- amorphous Ga-Zn oxide (Ga:Zn = 5:1), hydroxyl's O at an O vacancy holding two H (charge +2): r2SCAN ΔSCF (remark: a learned potential made the glass) intersite spread in the chemical shift of the O 1s photoelectron binding energy (1σ, 8 sites) 0.47 eV